Q: What does GGA-PBE give for strontium subnitride [R-3m, rhombohedral] (on the lattice of Ca2N)?
A: The average nearest-neighbor distance is 2.500 angstrom and the mean distance d_avg of the 3 nearest atoms from the Sr site is 2.500 angstrom.